r2SCAN shifted to the HSE06 gap gives wurtzite-stannite Cu2HgSiS4 a static refractive index n(0) of 2.67, a high-frequency dielectric constant of 7.12, a RI at 589 nm of 2.93, a Δn (long-wavelength limit) of 0.104, a birefringence value (Δn) at λ = 589 nm of 0.200 and a photon energy hν at the 1 per micron onset of direct absorption of 1.74 eV. DFT (r2SCAN) predicts that Li4(OH)3I (P21/m) has an average Bader volume per Li atom of 3.3 Å^3, an average Bader volume per O atom of 21.0 Å^3, an average Bader volume per H atom of 3.4 Å^3 and an average Bader volume per I atom of 59.1 Å^3.